Simulation summary

| crystal | symmetry | method | DOS(EF) [per eV per atom] |
|---|---|---|---|
| rhombohedral Mo3S3Br | R-3, no. 148 | r2SCAN | 0.63 |
| tetragonal Ti12PtIn3 | P4/mmm, no. 123 | r2SCAN | 0.50 |
| tetragonal CeCoSi | P4/nmm, no. 129 | r2SCAN | 0.89 |
| tetragonal CrRhPd2 | P4/mmm, no. 123 | r2SCAN | 1.24 |